With optB88-vdW//rev-vdW-DF2, we obtain for RuF₅(a) + AlH₃(a) → AlH₃F(a) + RuF₄(a) on a Ru(0001) surface (remark: the same calculation in rev-vdW-DF2 missed its lab check) an activation barrier from the separately adsorbed reactants of 0.20 eV.
Calculations on the reaction MoCp2Cl* + Al(CH3)3Cl* → Mo(CH3)Cp2Cl* + Al(CH3)2Cl* on Mo(110) with RPBE//rev-vdW-DF2 (remark: a pose with a barely broken bond is lower; close to its periodic image, so may depend on the cell's size; the barrier may be far too high, as the path may not begin at the reactant's lowest pose; only an estimate, as no saddle converged) yield an activation barrier from the separately adsorbed reactants of 2.66 eV.